{"compound": "CuIn4", "space_group": "Ccce", "system": "(110) surface, 8.2 Å film", "method": "DFT (PBEsol)", "mean nearest-neighbour (NN) spacing [angstrom]": 2.587, "distance between the top and bottom atomic planes of the slab [angstrom]": 6.490, "minimum interatomic distance [angstrom]": 2.564}
{"compound": "NiCuZn2", "space_group": "P4/mmm", "system": "(110) surface, 7.7 Å film", "method": "DFT (PBE)", "mean nearest-neighbour (NN) spacing [angstrom]": 2.499, "distance between the top and bottom atomic planes of the slab [angstrom]": 5.922, "minimum interatomic distance [angstrom]": 2.433}
{"compound": "CoNiAl₂", "space_group": "I4/mmm", "system": "(100) facet, 10.1 Å slab", "method": "DFT (PBE)", "mean nearest-neighbour (NN) spacing [angstrom]": 2.445, "distance between the top and bottom atomic planes of the slab [angstrom]": 8.379, "minimum interatomic distance [angstrom]": 2.393}
{"compound": "Y₃C₂I", "space_group": "P3̄m1", "system": "(112̄0) facet, 3.7 Å slab", "method": "DFT (PBE)", "mean nearest-neighbour (NN) spacing [angstrom]": 2.408, "distance between the top and bottom atomic planes of the slab [angstrom]": 2.879, "minimum interatomic distance [angstrom]": 2.204}
{"compound": "MgZnO₂", "space_group": "P3m1", "system": "(112̄0) facet, 9.9 Å slab", "method": "DFT (PBE)", "mean nearest-neighbour (NN) spacing [angstrom]": 1.949, "distance between the top and bottom atomic planes of the slab [angstrom]": 8.315, "minimum interatomic distance [angstrom]": 1.887}
{"compound": "HfZrN₂", "space_group": "C2/m", "system": "(010) facet, 4.8 Å slab", "method": "DFT (PBEsol)", "mean nearest-neighbour (NN) spacing [angstrom]": 2.190, "distance between the top and bottom atomic planes of the slab [angstrom]": 3.099, "minimum interatomic distance [angstrom]": 2.156}
{"compound": "WMo₂", "space_group": "C2/m", "system": "(010) facet, 8.9 Å slab", "method": "DFT (PBEsol)", "mean nearest-neighbour (NN) spacing [angstrom]": 2.649, "distance between the top and bottom atomic planes of the slab [angstrom]": 6.513, "minimum interatomic distance [angstrom]": 2.646}
{"compound": "NbS", "space_group": "P6̄m2", "system": "(112̄0) facet, 9.8 Å slab", "method": "DFT (r2SCAN)", "mean nearest-neighbour (NN) spacing [angstrom]": 2.500, "distance between the top and bottom atomic planes of the slab [angstrom]": 8.729, "minimum interatomic distance [angstrom]": 2.432}
{"compound": "TiSi", "space_group": "Cmmm", "system": "(010) facet, 6.2 Å slab", "method": "DFT (PBEsol)", "mean nearest-neighbour (NN) spacing [angstrom]": 2.617, "distance between the top and bottom atomic planes of the slab [angstrom]": 4.117, "minimum interatomic distance [angstrom]": 2.616}
{"compound": "In4GaP5", "space_group": "R3m", "system": "(11-20) surface, 4.2 Å film", "method": "DFT (PBE)", "mean nearest-neighbour (NN) spacing [angstrom]": 2.454, "distance between the top and bottom atomic planes of the slab [angstrom]": 2.644, "minimum interatomic distance [angstrom]": 2.310}
{"compound": "Nb₂C", "space_group": "P3̄m1", "system": "(101̄0) facet, 21.7 Å slab", "method": "DFT (PBE)", "mean nearest-neighbour (NN) spacing [angstrom]": 2.178, "distance between the top and bottom atomic planes of the slab [angstrom]": 20.33, "minimum interatomic distance [angstrom]": 2.100}
{"compound": "B₃N₂As", "space_group": "C2/m", "system": "(100) facet, 10.8 Å slab", "method": "DFT (PBE)", "mean nearest-neighbour (NN) spacing [angstrom]": 1.595, "distance between the top and bottom atomic planes of the slab [angstrom]": 9.020, "minimum interatomic distance [angstrom]": 1.442}